* model SiOCH: methylated a-SiO2, 2.8 Si-CH3 nm⁻², 1.4 OH nm⁻², SiH2I2 adsorbed on a full inhibitor layer of (dimethylamino)trimethylsilane (bound by SiMe3(NMe2) + H* → SiC3H9* + C2H7N; 0.7 per nm²), slab cell with a surface area of 1.45 nm²: rev-vdW-DF2//r2SCAN+rVV10 (remark: not checked against measurements; one patch of a glass that a learned potential made; the slab may have a lower form) adsorption energy of the intact molecule, negative when bound -0.48 eV